First-principles data

Crystal & Space group & Case & experiment & Method & Remark & Result \\
\hline
PuCl3 & P63/m & (0001) surface, 4.2 Å film & - & DFT-PBEsol & - & surface energy 0.09 J m-2 \\
tetragonal NiPtRh$_{2}$ & P4/mmm & Ir$_{Pt}$, 1 in 8 & - & DFT-r2SCAN & - & DOS within ~0.4 eV of E$_{F}$ 1.111 states/eV per atom; total magnetic moment per cell 18.11 μB; maximum local spin moment 1.020 μB \\
NbGeTe4 & Cmc21 & - & - & HSE06+D3(BJ) & - & DOS within ~0.4 eV of E$_{F}$ 0.351 states/eV per atom \\
rhombohedral AlNaO$_{6}$PbSn & R3 & - & - & DFT-r2SCAN & - & atomic volume 11.7 Å^3/atom \\
monoclinic RhV$_{4}$(001) & C2/m & 15.7 Å film & - & DFT-HSE06 & doubtful: it includes the strain energy of another functional's geometry & surface energy 3.05 J m-2 \\
Pb2AuI7 & P-1 & neutral Pb vacancy, 30-atom cell, from the pure elements & - & DFT (LDA) & doubtful: it includes the strain energy of another functional's geometry & formation enthalpy 2.93 eV \\
Ti2PtGe2 & P4/mbm & - & - & HSE12s & - & calculated band gap E$_{g}$ 0.00 eV \\
In4Se3S & Imm2 & As substituting for Se (site 1 of 3), 1 in 12 & - & r2SCAN+rVV10 & - & substitution energy E$_{sub}$ 1.84 eV \\
Al2Te3 & Cc & (010) surface, 12.7 Å film & bulk Al2Te3 (phase not stated): band gap = 2.4 eV & DFT-PBEsol & - & calculated band gap E$_{g}$ 1.01 eV \\
CaSn$_{2}$ & - & film with its surfaces parallel to the (10$\bar{1}$0) planes, about 12 Å thick, with Ga for the outermost Sn & - & DFT-PBEsol & - & work function Φ 4.03 eV \\
InGa5P3Sb3 & P1 & neutral In-on-Sb antisite (site 3 of 3), 24-atom cell & - & DFT-r2SCAN & - & avg. 1NN radial relaxation around the defect (+ outward, − inward) -0.009 Å; largest displacement magnitude among host-lattice atoms 0.105 Å \\
tetragonal MnPt$_{2}$Zr(100) & I$\bar{4}$m2 & 3.9 Å film & - & PBEsol+DMFT & - & largest long-lived d-shell local moment in the paramagnetic state 4.058 μB; maximum instantaneous local moment of a d shell 4.125 μB \\
tetragonal CaMgSn$_{6}$ & P4/mmm & Va$_{Ca}^{0}$, 32-atom cell & - & DFT-r2SCAN & - & avg. 1NN radial relaxation around the defect (+ outward, − inward) -0.171 Å; largest displacement magnitude among host-lattice atoms 0.188 Å \\
tetragonal Hf$_{9}$In$_{2}$Ti & P4/mmm & H$_{i}^{0}$, 24-atom cell & - & DFT-r2SCAN & - & largest displacement magnitude among host-lattice atoms 0.037 Å \\
orthorhombic IrNb$_{2}$PdSi$_{2}$ & Pmc2$_{1}$ & - & - & DFT-PBEsol & without LO-TO splitting & highest phonon wavenumber at q = 0 (without LO–TO splitting) 425 cm-1 \\
trigonal PtSe$_{2}$Te$_{2}$Zr & P$\bar{3}$m1 & H$_{i}^{0}$, 24-atom cell, from the pure elements & - & rev-vdW-DF2 & - & formation enthalpy 0.75 eV \\